Computed values

| Compound | Symmetry | System | Method | Remark | Result |
|---|---|---|---|---|---|
| NiSi2 | Fm-3m | H trapped at a vacancy of Si, H next to 1 Ni and 1 Si | r²SCAN | rough, from a coarse k-mesh | defect relaxation volume -6.7 Å^3 |
| zinc-blende AlSb | - | substitutional Ta impurity at the Al site ($\mathrm{Ta_{Al}}$), neutral, 2 unpaired electrons, 1e20 defects/cm³, 300 K, relaxation-time approximation | PBEsol (partly with r2SCAN force constants) + T-matrix and Boltzmann transport | the same calculation in r2SCAN missed its lab check; leaves out scattering by the defect's spin or reorientation | vibrational frequency below which modes carry 50% of the phonon heat flux 1.1 THz; phonon mean free path ℓ at which the normalised accumulated κ is 50% 180 nm |